Computed values

r2SCAN+U run on NaCeTiO4 (space group P4/nmm) finished: effective valence band density of states (300 K) = 1.1e+20 per cm³, VB1–VB2 splitting in the spin channel of the VBM = 0.05 eV, separation of the valence-band edges of the two spin channels = 2.91 eV
r²SCAN run on PdAuAl (space group Cmcm) finished: (ρλ)_max (worst transport axis) = 12.5 ×10⁻¹⁶ Ω m²
HSE06 run on Hf2ON2 (space group P1) finished: calculated min. direct gap = 2.35 eV, calculated band gap including spin-orbit coupling = 2.04 eV, calculated direct band gap with SOC = 2.34 eV
r²SCAN run on Sr8Pt2Au (space group C2/m) finished: platinum 5d occupation number per atom = 9.6, centroid of the occupied Pt 5d PDOS (EF = 0) = -2.93 eV, gold 5d occupation number per atom = 9.9, centroid of the occupied Au 5d PDOS (EF = 0) = -5.06 eV
r²SCAN run on NiCu2Al4 (space group I4/mmm) finished: real part of the dielectric function at 633 nm = 5.0, imaginary permittivity ε″ at 633 nm = 31
r²SCAN run on LiAcPd2Ge2 (space group P-3m1) finished: D(EF) with spin-orbit interaction = 0.39 per eV per atom
r²SCAN run on Mn3Zn10 (space group Fmm2) finished: average Bader volume per Mn atom = 13.0 Å3, average Bader volume per Zn atom = 14.6 Å3
r2SCAN+rVV10 run on C14H12BrN5O2 (space group P-1) finished: hole effective mass along the b axis = 4.2 m_0
r2SCAN+rVV10 run on Rb2PtCl6 (space group Fm-3m) finished: closest Pt–Cl contact distance = 2.33 Å, closest Rb–Cl contact distance = 3.48 Å
r2SCAN+U run on MnFe(PO4)2 (space group Pmc2_1) finished: electron effective mass for density of states calculations = 3.1 m_0, effective DOS Nc (T = 300 K) = 1.4e+20 per cm³, E(next same-spin CB) − E(lowest CB) = 0.90 eV, effective mass of a hole (m*h) = 1.7 m_0, density of states effective mass of holes = 3.6 m_0, effective valence band density of states (300 K) = 1.7e+20 per cm³
r²SCAN run on Mn4SbSe8 (space group R-3m) finished: average Bader volume per Mn atom = 11.0 Å3, average Bader volume per Sb atom = 21.7 Å3, average Bader volume per Se atom = 30.5 Å3
r²SCAN run on Mg2RuGa6 (space group P-3m1) finished: reflectance (λ = 450 nm) = 61 %, reflectance (λ = 550 nm) = 56 %, reflectance (λ = 633 nm) = 57 %, reflectance (λ = 650 nm) = 58 %